1. Ti5Si3 [P63/mcm], interstitial Ga: r2SCAN meta-GGA (remark: not checked against measurements; it pushes an atom of Si off its site) solution energy (against bulk Ga) 0.52 eV
2. Y2O3 with an amorphous structure, one N2 molecule, min.-energy site, 1 cell, d(center–nearest atom) = 2.06 Å in pristine glass, min. contact d(N···O) = 2.49 Å: r2SCAN on r2SCAN+rVV10 geometries (remark: not checked against measurements; a learned potential made the glass; bonds of the glass change) solution energy (from the free gas, negative if bound) 1.30 eV
3. AuAl2 [Fm-3m], V on Al's site, rich limits set by the pure elements or spontaneous vacancies, ignoring other compounds: optB86b-vdW on r2SCAN geometries (remark: not checked against measurements) solution energy (Au-rich, V from bulk V) 0.98 eV, solution energy (Al-rich, V from bulk V) 1.64 eV
4. Ta5N6 [P63/mcm, hexagonal], Zn_i defect: RPBE on r2SCAN geometries (remark: not checked against measurements) solution energy (against bulk Zn) 2.79 eV
5. WC [P-6m2, hexagonal], Au_W defect, chemical potentials bounded by the elemental phases or spontaneous vacancy formation, competing compounds not considered: optB86b-vdW on r2SCAN geometries (remark: not checked against measurements) solution energy (W-rich, Au from bulk Au) 5.47 eV, solution energy (C-rich, Au from bulk Au) 4.97 eV
6. Ti2N [P42/mnm, tetragonal], Ca_Ti defect: RPBE on r2SCAN geometries (remark: not checked against measurements) solution energy (against bulk Ca and bulk Ti) 2.95 eV
7. V2N [P-31m], F trapped at a vacancy of N, the lowest of the inequivalent N sites, F next to 6 V, including the vacancy's formation, F taken from F2 gas, removed N referred to the pure element: PBEsol on rescaled r2SCAN geometries (remark: not checked against measurements) solution energy (without zero-point energy) 2.32 eV, solution energy (with zero-point energy from r2SCAN) 2.35 eV
8. NbC [Fm-3m, cubic], F_i defect, most stable configuration, F on the site of a displaced C atom, 6 Nb and 4 C neighboring F, host C left off lattice positions, relative to F2 gas: r2SCAN meta-GGA (remark: not checked against measurements; the defect's cell may have distorted, which slightly raises its energy) solution energy (without zero-point energy) 1.25 eV, solution energy (with zero-point energy) 1.27 eV